Simulation summary

PBE+D3(BJ) run on trigonal ordered WS₀.₅Se₁.₅ (space group P3m1), -1.5% strain applied along the [11̄00] axis (remark: without LO-TO splitting) finished: top zone-centre optical mode = 415 cm-1